Calculated properties

Q: What does r2SCAN+rVV10 give for a zero-bias junction of FE Hf0.5Zr0.5O2(001) (Pca2_1) with Ti-terminated TiN(111) on both sides (8 cation planes thick, ordered alloy, rock-salt TiN strained to fit the film, abrupt single-domain model, polarization counted from cubic fluorite, with Hf in place of all the outermost cations at its top interface) (remark: not checked against measurements)?
A: The polarisation-induced change in mean electron barrier Δφ_n (both interfaces, up state minus down state) is 0.34 eV, the energy asymmetry between the polar states, E(P_up) − E(P_down) is 0.13 J/m² and the first-order estimate of the voltage applied to the top electrode for equal stability of both polarities is -0.12 V.

Task: estimate the LDA on r2SCAN+rVV10 geometries result for a hexagonal wurtzite Al0.67Sc0.33N(0001) slab between the Ti-terminated (111) surfaces of two TiN electrodes shorted together (8 cation planes thick, ordered alloy with zigzag chains of the rarer cation, rock-salt TiN strained to fit the film, abrupt single-domain model, with 1/3 H added for each outermost cation at its top interface) (remark: not checked against measurements; the electrode is strained by up to 5.6%).
Answer: polarisation-induced change in mean electron barrier Δφ_n (both interfaces, up state minus down state) -0.15 eV and energy asymmetry between the polar states, E(P_up) − E(P_down) -0.46 J/m²